Calculations on a surface Hf atom (bonded to 6 O, and to Cl of the adsorbate; 3.1 Å below the adsorbate-free surface's top heavy atom) beside the adsorbed product of the step O-H* + TaCl5 → O-TaCl4* + HCl on a-HfO2 with OH coverage of 6.7 nm⁻² (areal coverage of 0.84 per square nanometer) with r2SCAN+rVV10 (remark: one small patch, and a learned potential made the glass; the product may have lower forms) yield a minimum Hf–O bond length of 2.03 Å, a d_max(Hf–O) of 2.22 Å and a Hf–Cl(ads) bond length of 2.81 Å.